Computed values

Compound; Space group; System; Functional; Result
FSe2SrY; P4/nmm, #129; (101)-oriented surface, thickness t = 7.8 Å; HSE03; electron affinity 2.5 eV
AgY4; I4/m, #87; Au_Ag, 1-in-5 replacement; HLE17; density of states within about 0.4 eV of the Fermi level 1.413 states/eV per atom